Computed values

| formula | space group | theory | magnetization M [μB/atom] |
|---|---|---|---|
| Al₅Mo₂Li | P4/mmm, No. 123 | r²SCAN | 0.0 |
| CsGa2SbSe2 | P-4m2 | r2SCAN+rVV10 | 0.0 |
| Bi₈La₇Ba | Fm3̄m, No. 225 | r2SCAN+rVV10 | 0.0 |
| GaLaBr | P3̄m1, No. 164 | r2SCAN+rVV10 | 0.0 |
| KVO₃·H₂O | P1, No. 1 | r2SCAN+rVV10 | 0.0 |
| SrLiN | P4₂/mmc, No. 131 | rev-vdW-DF2 | 0.0 |
| AlSi₆P | R3m, No. 160 | r²SCAN | 0.0 |
| AuNa₂P | Cmcm, No. 63 | optB86b-vdW | 0.0 |